With r²SCAN, we obtain for the Ti₂HfN₂(105) surface [Immm] a γ_surf of 2.2 J/m².

With r²SCAN, we obtain for Zr₂N₂Po [C2/c] an atomic volume of 19 Å^3/atom.

Calculations on OsCa₁₅O₁₆ [Im-3m] with HSE yield a calculated electronic band gap of 3.5 eV.

With r²SCAN, we obtain for Lu₃Ba₄NaH₆O₆ [P2₁/c] a formation enthalpy of -2.1 eV atom⁻¹.